Calculated properties

gaseous Ti(C11H21Si2)2(NH2) (C11H21Si2 has SMILES C[Si](C)(C)c1cc[c-]([Si](C)(C)C)c1), from the crystal with space group P21/c, 4 formula units per primitive cell
functional: r2SCAN on an unrelaxed geometry taken from a crystal
energy of the S = 3/2 state relative to the S = 1/2 state: 338 kJ/mol

gaseous V(C13H19)2 (C13H19 has SMILES C=C(C)[CH-]C1=CCC2CC1C2(C)C), from the crystal with space group P212121, 8 formula units per primitive cell
functional: r2SCAN on an unrelaxed geometry taken from a crystal
energy of the S = 3/2 state relative to the S = 1/2 state: 91 kJ/mol